Calculated properties

low-density non-crystalline InGaZnO4 (mass density 5.24 g/cm³), Zn atom (bonded to 4 O at 1.92 to 2.01 Å), melt-quench model no. 1, without defects; r2SCAN with semicore states (remark: such values missed their lab check; a learned potential made the glass; the sign means little, as η is near 1); ⁶⁷Zn NMR quadrupolar coupling parameter C_Q 20.1 MHz